Simulation summary

| crystal | space group | case | functional | remark | result |
|---|---|---|---|---|---|
| clean (110)-oriented RuAl surface | - | C atom (in C6H15NSi; bonded to H, N and 2 C; one of 2 alike) of reacted SiH3(NiPr2) (split into C6H15NSi (on Al and Ru) and 2 × H (on Ru)), surface concentration Γ = 1.00 nm⁻² | RPBE ΔSCF on r2SCAN+rVV10 geometries | not checked against measurements; other products may be lower | core-level C 1s binding-energy shift (relative to C bonded to H, N and 2 C in gaseous SiH3(NiPr2), after adding the adsorbate-free surface's work function) -1.16 eV |
| AbA-BcB-AbA-BcB-stacked 4-layer WSe2 | - | sites labeled bottom to top, uppercase for anions, external vertical field D/ε0, upward taken as positive, frozen geometry, potential in the vacuum above minus that below, external linear potential removed | HSE06 on r2SCAN+rVV10 geometries | not checked against measurements | electrostatic potential jump at a displacement field of -2 V/nm -4448.5 mV; electrostatic potential jump at a displacement field of 0 V/nm -44.2 mV; electrostatic potential jump at a displacement field of 2 V/nm 4359.9 mV |
| Si_Mo in free-standing monolayer MoSi2N4 | - | - | r2SCAN+rVV10 | - | equilibrium charge state at midgap -1 e |
| H2 bound to the silicon-terminated (10-11) face of hexagonal-phase MoSi2 | - | - | detailed balance with unit sticking on r2SCAN+rVV10//rev-vdW-DF2 | the same calculation in rev-vdW-DF2 missed its lab check on binding energies | lg(k_des/s⁻¹) at T = 200 °C 11.4; lg(k_des/s⁻¹) at T = 300 °C 11.3; lg(k_des/s⁻¹) at T = 400 °C 11.3 |
| gas-phase dissociation GeHMe⁻ → GeMe + H⁻ | - | - | ωB97M-V//ωB97X-D3(BJ) | not checked against measurements | fragmentation energy at 0 K 2.83 eV |
| PCl2⁺ formation via neutral loss of SH from PCl2(SH)⁺ in the gas phase | - | - | ωB97M-V//ωB97X-D3(BJ) | not checked against measurements | fragmentation energy at 0 K 1.89 eV |
| gas-phase dissociative electron attachment e⁻ + Ru(allyl)Cl(CO)2 → Ru(allyl)Cl(CO)⁻ + CO | - | - | ωB97M-V//ωB97X-D3(BJ) | not checked against measurements | thermochemical threshold Eth(0 K) -0.63 eV |
| ZrMoSi | Pnma | r2SCAN structure, axes b < a < c | PBEsol | - | (ρ₀λ)_a, constant mean free path 17.0 ×10⁻¹⁶ Ω m²; (ρ₀λ)_b, constant mean free path 24.7 ×10⁻¹⁶ Ω m²; resistivity–mean free path product for transport along c, constant-λ approximation 20.5 ×10⁻¹⁶ Ω m²; product of bulk resistivity and electron mean free path ρ0λ (constant λ, conductivity averaged over directions) 20.3 ×10⁻¹⁶ Ω m² |